Calculated properties

Task: estimate the DFT-PBEsol result for Co2VHfB6 in C2/m.
Answer: formation energy from the elements -0.68 eV/atom

Q: What does vdW-DF3-opt1 give for TiW6Ta in P4/mmm?
A: The formation energy from the elements is -0.10 eV/atom.

Q: What does MACE-MPA-0 (machine-learned potential) give for iron monoaluminide in Pm-3m?
A: The formation energy from the elements is -0.32 eV/atom.
As measured, FeAl (Pm-3m) has a formation enthalpy of -50 kJ/mol (B2).

Task: estimate the r2SCAN+D3(BJ) result for Pt2SnS2Se4 in Cm.
Answer: formation energy from the elements -0.49 eV/atom

Q: What does LAK give for BaBi2O4 in Fd-3m (remark: doubtful: it includes the strain energy of another functional's geometry)?
A: The formation energy from the elements is -1.73 eV/atom.

Task: estimate the DFT (LDA) result for AgCu3Zr2Si4 in C222 (remark: doubtful: it includes the strain energy of another functional's geometry).
Answer: formation energy from the elements -0.45 eV/atom

Task: estimate the DFT (LDA) result for Ni5Pd in P4/mmm (spins ferromagnetic) (remark: doubtful: it includes the strain energy of another functional's geometry).
Answer: formation energy from the elements 0.06 eV/atom

Q: What does MACE-MPA-0 (machine-learned potential) give for HgZnCd2Te4 in Pmm2?
A: The formation energy from the elements is -0.41 eV/atom.

Q: What does rev-vdW-DF2 give for Ge3Sc2Se3Te3 in R3m?
A: The formation energy from the elements is -0.70 eV/atom.

Task: estimate the DFT (r2SCAN) result for SnTa2 in P63/mmc.
Answer: formation energy from the elements 0.17 eV/atom

Task: estimate the r2SCAN+rVV10 result for Mn8Ge in I4/mmm.
Answer: formation energy from the elements 0.34 eV/atom

Q: What does MS0 give for SrLaFeSnO6 in Pc (remark: not the ground state; doubtful: it includes the strain energy of another functional's geometry)?
A: The formation energy from the elements is -2.53 eV/atom.